Computed values

PBEsol0 gives SiGe (space group Pmma) (4 + 4 superlattice) (remark: doubtful: differences from other cells or methods may come from unequal k-meshes, smearings or other settings) a calculated band gap of 1.7 eV. Measurements on Si0.5Ge0.5 (alloy, amorphous) find an optical gap of 1.45 eV (film, hydrogenated a-Si,Ge:H, about 50 at.% Ge, glow discharge, Tauc plot).
PET-MAD-S 1.6+D3(BJ) (machine-learned potential) gives a 2D form of GaInSe₂ (parallel-stacked bilayer, Se on top of Se) a binding energy of the two layers of 0.168 J/m².
PW91 gives a 2D form of SeTeW (2L, parallel, top-layer Te over bottom-layer Se) a calculated smallest direct gap of 0.959 eV.
PBE predicts that CoGe₄Ni (space group R3̄m, No. 166) (remark: doubtful: it includes the strain energy of another functional's geometry) has a formation energy of -0.2 eV per atom.
GLLB-SC predicts that SSe₅Zn₆ (space group Cm, No. 8) has a mean electron effective mass of 0.13 electron masses.
PBE+D3(BJ) predicts that a sheet of PtO2 (two layers, parallel, O over O) has an electron affinity of 5.4 eV.
PBE gives Co₂FeMn (space group Immm, No. 71) a density of states within about 0.4 eV of the Fermi level of 1.099 states/eV per atom, a spin polarisation near the Fermi level of -10.37 % and a largest spin moment on one atom of 2.722 μB.
r²SCAN gives AlC₂GaY₆ (space group Fm3̄m, No. 225) (1/1 SL) a density of 4.698 g/cm³, a mean distance to the nearest neighbour of 2.638 Å, a lattice constant a of 9.743 Å, a mean distance from Ga to its 12 nearest neighbours of 3.445 Å and a mean distance from Al to its 12 nearest neighbours of 3.445 Å.
PBE predicts that HfZrO₄ (HZO) (space group I4̄m2, No. 119) (1/1 SL) has a density of 6.428 g/cm³, a mean distance to the nearest neighbour of 2.075 Å, a lattice constant a of 4.018 Å, a lattice constant c of 10.68 Å, a mean distance from Zr to its 6 nearest neighbours of 2.110 Å and a mean distance from Hf to its 6 nearest neighbours of 2.091 Å.
PET-OMAD-S (machine-learned potential) gives CNTi₄ (space group I4̄m2, No. 119) a formation energy of -1.1 eV per atom.
mBJ predicts that ZrPtGe (space group F-43m) has a hole mass (harmonic mean over directions) of 0.405 m_e.
PBE gives AgMo₂Pt (space group Pmm2, No. 25) a volume of 16 Å³ per atom.
PBE+D3(BJ) gives a sheet of MgI2 (two layers, parallel, I over Mg) a binding energy of the two layers of 0.206 J/m².
HSE06 gives a 2D form of ILuPTl (double layer, interlayer rotation 180°, Tl at the I top site) (remark: doubtful: the run may have ended in a false, metastable or unconverged electronic or spin state) a calculated smallest direct gap of 2.923 eV.
HSE06 gives a 2D form of MoSTe (2L, parallel, top-layer S over bottom-layer Mo) a calculated band gap of 0.4 eV.
PBE gives AlAg (space group P4/mmm) (1 + 1 superlattice) a calculated band gap of 0.0 eV.